Calculated properties

We ran GAM on the (11-20) surface of LaZnSi (P-6m2) (23.0 Å film) (remark: doubtful: it includes the strain energy of another functional's geometry) and found that its specific surface energy is 1.06 J m-2.
When a (10-10)-oriented surface of titanium indium nitride (Ti6In2N) (P-3m1, No. 164) (10.2 Å thick film) is calculated with HSE12s (remark: doubtful: it includes the strain energy of another functional's geometry), the specific surface energy is 1.74 J m-2.
We ran SOGGA on tungsten on the titanium site in titanium sulfide (TiS) (P-6m2, No. 187) (1/18 substitution) (remark: doubtful: it includes the strain energy of another functional's geometry) and found that its substitution energy E_sub is 2.71 eV.
We ran HSE on Zn8S7Se (P-4m2, No. 115) and found that its calculated widest band gap in the vicinity of the Fermi level is 3.131 eV and its calculated energy gap between occupied and unoccupied states is 3.131 eV.
We ran PBEsol+DMFT on Ba2FeO2F2 (I4/mmm, No. 139) and found that its calculated energy gap is 2.30 eV.
When intermetallic Mo5Ir4Ni(110) (P4/mmm, No. 123) (7.7 Å thick film) is calculated with r²SCAN, the electron work function is 4.64 eV.
We ran r²SCAN on a neutral Hf-on-In antisite in Hf6PdIn2 (P-62m) (27-atom cell) and found that its DOS near E_F (about ±0.4 eV) is 0.832 states/eV per atom.
We ran GGA-PBEsol on intermetallic Ta4Pt4Al3In (P-43m, No. 215) and found that its incompressibility is 186 GPa.
When intermetallic CoNi5(001) (P2/m, No. 10) (12.0 Å thick film) is calculated with GGA-PBEsol, the calculated energy gap is 0.00 eV.
We ran LDA on KNa3H4 (Pm-3m) and found that its atomic volume is 15.2 Å³/atom.
When a (100)-oriented surface of lanthanum ruthenium palladium silicide (LaRuPdSi2) (I-4m2, No. 119) (12.3 Å thick film) is calculated with r²SCAN, the specific surface energy is 1.60 J m-2.
We ran r²SCAN on titanium on the hafnium site in intermetallic ScHfPt4Al2 (P-6m2, No. 187) (1/4 substitution) and found that its DOS near E_F (about ±0.4 eV) is 0.477 states/eV per atom.